Calculated properties

PBE0-D3(BJ) gives gaseous VCl3(OSiMe3) a shortest V-Cl distance (centre to ligand) of 2.143 Å, a longest V-Cl distance (centre to ligand) of 2.161 Å, a V-O distance (centre to ligand) of 1.695 Å, an intrinsic atomic orbital charge on the central V of 1.28 e and a Bader charge on the central V of 1.98 e.